DFT results

Calculations on KNaI2 (R-3m, no. 166) with DFT-PBEsol yield a ΔHf of -1.53 eV/atom.

Calculations on Ti4Si3Ge (P2/m, no. 10) with DFT-PBEsol (remark: doubtful: it includes the strain energy of another functional's geometry) yield a ΔHf of -0.60 eV/atom.

Calculations on SbB5P6 (Amm2, no. 38) with DFT-PBE (remark: doubtful: it includes the strain energy of another functional's geometry) yield a ΔHf of 0.46 eV/atom.

With PBE+D3, we obtain for Ga4Al3As6Sb (I-4m2, no. 119) a ΔHf of -0.37 eV/atom.

Calculations on W2GeSiO8 (C2/m, no. 12) with LAK yield a ΔHf of -2.14 eV/atom.

With DFT-PBE, we obtain for RuCuAl4 (P4/mmm, no. 123) a ΔHf of -0.29 eV/atom.

Calculations on zirconium nitride fluoride (ZrNF) (P-43m, no. 215) with DFT-PBE (remark: doubtful: it includes the strain energy of another functional's geometry) yield a ΔHf of -2.42 eV/atom.

Calculations on PtCoSi (F-43m, no. 216) with DFT-PBEsol yield a ΔHf of -0.54 eV/atom.